Computed values

[RPBE] CsCl-type ScAl 1/2[1 -1 1](1 1 0) antiphase boundary (remark: not checked against measurements): antiphase boundary energy = 0.316 J/m2
[rev-vdW-DF2] CHCHC adsorbed on the Si-terminated Mo3Si(110) surface (remark: this method missed its lab check): ΔE_form (ref. CH4(g) and H2(g)) = 3.16 eV
[r2SCAN meta-GGA] non-crystalline In–Ga–Zn oxide with [In]:[Ga]:[Zn] = 1:3:2, Ga atom (bonded to 4 O; 3.64 Å from the defect) at an O vacancy (charge 0; the missing O was bonded to 2 In, 1 Ga and 1 Zn; nearest metals In at 1.8 Å, In at 1.9 Å, Ga at 2.2 Å, Zn at 2.5 Å and Ga at 3.6 Å) (remark: such values missed their lab check; a learned potential made the glass): NQCC C_Q for Ga-71 = 13.3 MHz, asymmetry parameter of the nuclear quadrupole interaction = 0.81
[PBE0-D3(BJ)/SMD//B3LYP-D4 with 12 explicit outer waters] aqueous equilibrium [HfCl(H2O)7]³⁺ + Cl⁻ ⇌ [HfCl2(H2O)5]²⁺ + 2 H2O (remark: the same calculation in ωB97M-V/SMD missed its lab check; the method's mean absolute error on like measurements is 2.2 log units): log10 of the stability constant at 25 °C = 3.2
[LC-ωPBE-D3(BJ)/SMD//B3LYP-D4 with no outer waters] aqueous conversion of [LaF(OH)(H2O)6]⁺ (distorted dodecahedral, singlet) to [LaF(OH)(H2O)2]⁺ (tetrahedral, singlet), balanced by liquid water (remark: not checked against measurements): Gibbs energy change under standard-state conditions at 25 °C = -18.8 kJ mol⁻¹
[B2GP-PLYP-D3(BJ)//ωB97X-D3(BJ)] electron-attachment-induced fragmentation of vapor-phase VO2 into VO⁻ and neutral O (remark: not checked against measurements; spin-contaminated): thermochemical onset at 0 K = 4.79 eV
[binary-encounter-Bethe (BEB) theory on Hartree-Fock orbitals with an ωB97M-V threshold] gaseous TeMe2, name: dimethyltellurium (remark: not checked against measurements): maximum total electron ionization cross section σ_max = 11.5 Å², energy of the electron-impact ionisation cross-section maximum = 60 eV
[r2SCAN+rVV10] Au_4/1T-HfS2 (monolayer), lowest heaped or upright form: shortest intracluster Au–Au distance = 2.52 Å, d_min(S_surf) = 2.28 Å, qB(cluster) = -0.14 e, cluster-projected net spin moment, Hirshfeld scheme = 0.0 μ_B, adhesion energy relative to the free cluster frozen in its supported geometry (positive = bound) = 2.67 eV
[transition-state theory on RPBE//r2SCAN+rVV10] Si0.5Ge0.5(100)-(2×1) with one Cl per dimer atom, etch step (*Ge)GeCl3 + Cl(g) → *Ge• + GeCl4(g) (Cl• breaking the last Ge-Ge back bond; once the site has reacted with 2 Cl2), at a site where one Ge atom starts bonded to Cl at 2.17, Cl at 2.17, Cl at 2.18, Ge at 2.57 Å, 1.22 nm² cell (remark: r2SCAN+rVV10 missed its lab check on barriers; a lower path may exist; includes the strain of a crowded layer; one random arrangement of the alloy; semilocal DFT tends to lower or remove radicals' barriers; without the halogen atom's spin-orbit coupling): log10(rate/s⁻¹) per free site, from the gas at 1 Torr and 25 °C = -0.8, log10(rate/s⁻¹) per free site, from the gas at 1 Torr and 250 °C = 1.3, log10(rate/s⁻¹) per free site, from the gas at 1 Torr and 600 °C = 2.5
[rev-vdW-DF2] B2 AlRh (space group Pm-3m): heat of formation at 298 K from harmonic phonons = -1.067 eV per atom
[r2SCAN meta-GGA] non-crystalline In–Ga–Zn oxide with [In]:[Ga]:[Zn] = 2:1:1, O atom (bonded to 2 In and 1 Ga; 3.24 Å from the defect) at interstitial H (charge -1; as H on metal; nearest metals Ga at 1.6 Å, Zn at 2.4 Å, In at 2.7 Å, In at 3.3 Å and In at 3.3 Å) (remark: not checked against measurements; a learned potential made the glass; usually not the lowest form at this charge; without the cell's charged background, about 0.2 eV higher per unit of positive charge; with the core hole its sign may differ): initial-state oxygen 1s core-electron binding energy minus its mean value in the film without defects = -0.27 eV, initial-state oxygen 1s core-electron binding energy minus that of the same atom without the defect = -0.33 eV
[transition-state theory on optB88-vdW//r2SCAN+rVV10] O-covered TiN(111) (1 ML O in the sites the next N layer would occupy), 1/3 of the O carrying H, bis(cyclopentadienyl)cobalt adsorbed, 0.93 nm² cell (remark: not checked against measurements): activation energy of non-dissociative desorption at 250 °C (Arrhenius) = 0.95 eV, lg(k_des/s⁻¹), molecular desorption, T = 150 °C = 6.4, lg(k_des/s⁻¹), molecular desorption, T = 250 °C = 8.6, lg(k_des/s⁻¹), molecular desorption, T = 350 °C = 10.0, lg(k_des/s⁻¹), molecular desorption, T = 450 °C = 11.1